Calculated properties

| Compound | Space group | Case | Theory | Result |
|---|---|---|---|---|
| Mg2SnSiP4 | I-4 | (100) slab, thickness t = 14.5 Å | N12-SX | theoretical minimum direct band gap 1.783 eV |
| HfW3C4 | C2/m | - | MACE-MPA-0 (machine-learned potential) | E_f -0.15 eV atom⁻¹ |